First-principles data

With DFT (r2SCAN), we obtain for the (010) surface of InTiF5 in Imm2 (4.5 Å film) a calculated band gap of 2.66 eV. With HSE06+D3(BJ), we obtain for a two-dimensional (2D) nanosheet of ScHfTe₄ in P2/m (2 layers) a calculated band gap of 0.00 eV. Calculations on TiCr₂TeS₅ in Cm with rVV10 yield a calculated band gap of 0.00 eV. Calculations on Cu2ZnGeS2Te2 in P1 with DFT (r2SCAN) yield a calculated band gap of 0.39 eV.